DFT results

| crystal | space group | theory | remark | ΔH_mix relative to SrCo2O3 (Cmmm) and BaCo2O3 (Cmmm) [meV atom⁻¹] |
|---|---|---|---|---|
| monoclinic ordered Ba0.5Sr0.5Co2O3 | C2/m, No. 12 | hybrid DFT (HSE06) | doubtful: the cell and its end members may not have kept one structure | 3.714 |